First-principles data

Task: estimate the DFT (PBE) result for Cr2ReMoO12 (space group Pm) (remark: doubtful: it includes the strain energy of another functional's geometry).
Answer: energy relative to the composition-weighted average of CrMoO6 and CrReO6 in their P21/m forms -2.386 meV atom⁻¹